{"formula": "Ru (elemental ruthenium)", "sg": "P63/mmc", "case": "[1-210] step (for a miscut toward (10-10)) on the (10-11) surface, unreconstructed, terrace ending in a close pair of planes, one layer high, from the vicinal (30-32) surface with terraces 13.4 Å wide, second lowest-energy edge termination in PBEsol, whose least coordinated atom is Ru with 6 neighbours", "xc": "r2SCAN+rVV10 on rescaled PBEsol geometries", "remark": "run without spin, though a magnetic state lies lower; such dipoles came out smaller than the few measured ones", "step-induced dipole moment μ per edge repeat (μ > 0 lowers the work function) [D]": 0.315}
{"formula": "PtNbSi", "sg": "Pnma", "case": "r2SCAN structure, axes b < a < c", "xc": "PBEsol + Boltzmann transport with a constant mean free path", "remark": "not checked against measurements", "orbital magnetoresistance with the field perpendicular to the current (three-axis average, field × mean free path = 100 T nm) [%]": 2.8, "orbital magnetoresistance with the field perpendicular to the current (three-axis average, field × mean free path = 1000 T nm) [%]": 76, "orbital Δρ/ρ (B ∥ I, three-axis average, Bℓ = 100 T nm) [%]": 1.8, "orbital Δρ/ρ (B ∥ I, three-axis average, Bℓ = 1000 T nm) [%]": 34}
{"formula": "InGaZnO4 (amorphous, quench rate = 270 K/ps)", "case": "metal with a share of the trapped electrons at interstitial H (charge -1; with two electrons trapped on metals)", "xc": "LAK ΔSCF on r2SCAN geometries", "remark": "not checked against measurements; a learned potential made the glass; without the cell's charged background, about 0.2 eV higher per unit of positive charge; most sites may ionize in a larger cell; some sites include a lasting rearrangement of the glass; most sites are probably less stable than at charge +1", "ΔEB(Zn 2p) relative to the Zn average in the defect-free film (mean of 7 sites where the atom is Zn) [eV]": -0.29, "min. ΔBE(Zn 2p) (7 Zn sites, vs. mean Zn BE of the defect-free film) [eV]": -0.72, "Zn 2p core-level binding energy shift relative to the Zn average in the defect-free film (maximum over 7 sites where the atom is Zn) [eV]": 0.35}
{"formula": "amorphous In-Ga-Zn oxide (In:Ga:Zn = 3:1:1)", "case": "O atom (bonded to 2 In, 1 Ga and 1 Zn at 1.98 to 2.27 Å), defect-free, quenched sample 2", "xc": "LAK on r2SCAN geometries", "remark": "such values missed their lab check; a learned potential made the glass", "¹⁷O quadrupole coupling C_Q (eQV_zz/h) [MHz]": 1.93}
{"formula": "sinoite (disilicon dinitride oxide)", "case": "B_O", "xc": "DFT-HSE06", "0–0 transition energy for hole capture starting from charge state -1 [eV]": 3.68, "relaxation energy E_rel (hole capture, initial charge -1) [eV]": 0.91, "average phonon energy for hole capture in charge state -1 [meV]": 79, "HR factor S, lower limit (h⁺ capture, charge state -1)": 11.6, "classical hole capture barrier (q = -1) [eV]": 2.09, "emission maximum assuming radiative hole capture by a center of charge -1 [eV]": 2.76}
{"formula": "SiCl2 adsorbed on α-quartz SiO2(0001) with 9.7 geminal silanols per nm²", "case": "coverage 0.70 per nm², intact", "xc": "r2SCAN+rVV10", "deformation energy of the substrate [eV]": 0.46, "adsorbate contribution to the deformation energy [eV]": 0.11, "interaction energy of the deformed adsorbate and surface [eV]": -1.40, "ΔEc,nl on adsorption (nonlocal dispersion term) [eV]": -0.26, "change in vibrational zero-point energy (ZPE) due to adsorption [eV]": 0.03, "highest harmonic vibrational frequency of the adsorbate [cm⁻¹]": 451}
{"formula": "aqueous cleavage of the Si-H bond of Si(SiH3)(PH2)(OH)-H (a cluster model of silicon with phosphorus) by F⁻", "case": "3 further explicit waters, etchant at 1 mol/L, associative path", "xc": "ωB97M-V/SMD//B3LYP-D4", "remark": "this method missed its lab check; rough, as its top isn't a saddle", "gas-phase electronic contribution to the activation free energy at 25 °C [kJ/mol]": -52.1, "continuum solvation contribution to ΔG‡ at 25 °C [kJ/mol]": 76.5, "zero-point component ΔE_ZPE of the Gibbs activation energy at 25 °C [kJ/mol]": -0.2, "thermal contribution to the activation enthalpy (excluding zero-point energy) at 25 °C [kJ/mol]": -4.2, "entropic component of the activation free energy (−TΔS, 25 °C) [kJ/mol]": 63.1}
{"formula": "Co(0001) (clean surface)", "case": "reaction HfI4 → HfI3* + I*, 0.84 nm² cell", "xc": "r2SCAN+rVV10", "Hf–I separation at the saddle point for the bond that breaks [Å]": 4.53, "lower bound on the imaginary frequency of the transition state [cm⁻¹]": 42, "ZPE(TS) − ZPE(separated reactants) [eV]": 0.00}
{"formula": "aqueous cleavage of the Si-Si bond of Si(SiH3)(CH3)(OH)-SiH3 (a cluster model of silicon with carbon) by water", "case": "3 further explicit waters, in pure water, direct path with no adduct", "xc": "ωB97M-V/SMD//B3LYP-D4", "remark": "this method missed its lab check", "effective activation Gibbs energy at 25 °C (maximum rise above the lowest preceding minimum, reactants included) [kJ/mol]": 106.0, "log10 of the reaction rate per bond in 1/s from the Eyring equation for pure water at 25 °C": -5.8}
{"formula": "wz-GaN", "case": "(0001) film at -2% biaxial strain, single domain", "xc": "r2SCAN+rVV10", "remark": "not checked against measurements", "elastic stiffness coefficient c11 (Voigt notation) [GPa]": 400, "elastic stiffness coefficient c12 (Voigt notation) [GPa]": 168, "elastic stiffness coefficient c13 (Voigt notation) [GPa]": 108, "elastic stiffness coefficient c33 (Voigt notation) [GPa]": 449, "elastic stiffness coefficient c44 (Voigt notation) [GPa]": 93}
{"formula": "lone Au adatom at a B-type step edge on the Au(111) surface", "xc": "transition-state theory on PBEsol with r2SCAN+rVV10's prefactor", "remark": "the same calculation in r2SCAN+rVV10 missed its lab check on barriers", "step-edge diffusion hop rate per path along the lower side of the step at 25 °C [s⁻¹]": 170000, "step-edge diffusion hop rate per path along the lower side of the step at 100 °C [s⁻¹]": 4.3e+06, "step-edge diffusion hop rate per path along the lower side of the step at 250 °C [s⁻¹]": 1.7e+08, "step-edge diffusion hop rate per path along the lower side of the step at 400 °C [s⁻¹]": 1.3e+09}
{"formula": "Ga2V3N", "sg": "P4132", "case": "r2SCAN structure", "xc": "r2SCAN + Boltzmann transport with a constant mean free path", "remark": "not checked against measurements; a lower, magnetic state may exist", "orbital magnetoresistance with the field perpendicular to the current (three-axis average, field × mean free path = 100 T nm) [%]": 5.0, "orbital magnetoresistance with the field perpendicular to the current (three-axis average, field × mean free path = 1000 T nm) [%]": 120, "orbital Δρ/ρ (B ∥ I, three-axis average, Bℓ = 100 T nm) [%]": 1.6, "orbital Δρ/ρ (B ∥ I, three-axis average, Bℓ = 1000 T nm) [%]": 20}
{"formula": "gas-phase dissociative ionization e⁻ + HfCp(NH2)2 → Hf(NH2)2 + Cp⁺ + 2 e⁻", "xc": "B2GP-PLYP-D3(BJ)//ωB97X-D3(BJ)", "remark": "not checked against measurements; the spin-orbit correction may lower a closed shell slightly too much", "thermodynamic threshold (T = 0 K) [eV]": 12.60}
{"formula": "adsorbate-free monoclinic HfO2(-111) surface", "case": "ordered monolayer of the phosphonic acid C6H6F9O3P (R-PO(OH)2 → RPO3H* + H*, R = 1H,1H,2H,2H-perfluorohexyl, H* on a surface anion), 3.44 molecules per nm², 3 per cell", "xc": "rev-vdW-DF2", "remark": "not checked against measurements", "ΔE_rxn per molecule (vs uncoated surface + gas, negative if favourable) [eV]": -3.58, "reaction energy per unit area relative to the uncoated surface and gas-phase molecules (negative = favorable) [eV/nm²]": -12.3}
{"formula": "the reaction CH3OH* + F* → CH3O* + HF* on Ir(111)", "xc": "optB88-vdW//rev-vdW-DF2", "remark": "not checked against measurements", "reaction energy with each species adsorbed separately [eV]": 0.28}
{"formula": "clean CoSi2(111) terminated by a Si-Co-Si trilayer", "case": "reaction H2 → H* + H*, 1.10 nm² cell, gas at 10 Pa", "xc": "transition-state theory on r2SCAN+rVV10", "remark": "this method missed its lab check on barriers", "Arrhenius activation energy Ea with the adsorbed state as initial state, T = 250 °C [eV]": 0.33, "log10(A / s⁻¹) for the reaction from the adsorbed state at 250 °C": 11.0, "log10 of the forward rate constant from the adsorbed state (s⁻¹) at 250 °C": 7.8, "common logarithm of the rate coefficient for the reverse process (per second) at 250 °C": 5.0, "log10 of the probability of reaction per gas-surface collision at 250 °C": -3.6}